Within GGA-PBEsol, a neutral titanium-on-tellurium antisite defect in TiSbTe [C2/m] (supercell size: 30 atoms) (remark: doubtful: the average over energy may be far from the value at the Fermi level itself, and can even change the other way) is found to have a density of states within about 0.4 eV of the Fermi level of 0.502 states/eV per atom.

Within AM05, a platinum substitutional on iridium in Ti4IrAu [P4/mmm] (substitution level 1/4) is found to have a density of states within about 0.4 eV of the Fermi level of 0.681 states/eV per atom.

Within r²SCAN, the neutral palladium vacancy in ordered Ba0.5Sr0.5PdZn [P-3m1] (supercell size: 24 atoms) is found to have a density of states within about 0.4 eV of the Fermi level of 0.436 states/eV per atom.

A neutral niobium-on-zirconium antisite defect (site 3 of 3) in Zr6NbMoC8 [C2/m] (supercell size: 48 atoms) was studied in r2SCAN+SOC, where its density of states within about 0.4 eV of the Fermi level equals 0.240 states/eV per atom.

ordered CdSn0.5Si0.5As2 [I-42m] was studied in LDA, where its density of states within about 0.4 eV of the Fermi level equals 0.177 states/eV per atom.

An indium substitutional on silver (next to 7 Ag and 6 Cu) in Ag5Cu3 [Pmm2] (substitution level 1/20) was studied in GGA-PBEsol, where its density of states within about 0.4 eV of the Fermi level equals 0.288 states/eV per atom.

A neutral nitrogen-on-carbon antisite defect in VW2CN2 [P-6m2] (supercell size: 24 atoms) was studied in BLYP, where its density of states within about 0.4 eV of the Fermi level equals 0.409 states/eV per atom.

A sodium substitutional on molybdenum in WC-type MoN [P-6m2] (substitution level 1/27) was studied in r2SCAN+D3(BJ)-ATM, where its density of states within about 0.4 eV of the Fermi level equals 0.497 states/eV per atom.

Within GGA-PBEsol, Sc3Rh2PdGa3 [P31m] is found to have a density of states within about 0.4 eV of the Fermi level of 0.672 states/eV per atom.

Within LDA, a neutral Sr vacancy in SrYPb6 [Fm-3m] (32-atom cell) is found to have a density of states within about 0.4 eV of the Fermi level of 0.480 states/eV per atom.

ordered Zn0.5Hg0.5As2 [F222] was studied in GGA-PBEsol, where its density of states within about 0.4 eV of the Fermi level equals 0.141 states/eV per atom.

A neutral molybdenum-on-vanadium antisite defect (site 1 of 2) in V2TiMoS8 [Pmm2] (supercell size: 24 atoms) was studied in SCAN+rVV10, where its density of states within about 0.4 eV of the Fermi level equals 0.330 states/eV per atom, its spin polarisation near the Fermi level equals -4.07 %, its net spin moment of the cell equals 4.247 μB and its largest spin moment on one atom equals 1.030 μB.